Computed values

When MnFeO(PO4) (space group C2/c) is calculated with r²SCAN+U, the largest atomic moment is 4.17 μB, the magnetisation is 0.00 T and the lead of parallel spins over the best other order is -117.1 meV per magnetic atom.
When Gd3MoO6 (space group R-3) is calculated with DFT (PBE), the volume is 14.8 Å³ per atom.
We ran r2SCAN meta-GGA on a (112) slab of NaCuTe (space group P4/nmm) and found that its surface energy is 0.27 J/m².
When CuBeS2 (space group I-42d) is calculated with r²SCAN+rVV10, the volume is 15.7 Å³ per atom.
We ran r2SCAN meta-GGA on CoRuSe4 (space group P2_1/c) and found that its volume is 17.5 Å³ per atom.
We ran r2SCAN meta-GGA on Lu2Pt2Sn (space group P4_2/mnm) (spin polarization neglected) and found that its formation energy is -1.19 eV per atom.
When ThCoAl (space group P-62m) is calculated with r2SCAN meta-GGA, the formation energy is -0.41 eV per atom.
When EuBi2O4 (space group R-3m) is calculated with r²SCAN+rVV10, the volume is 17.7 Å³ per atom.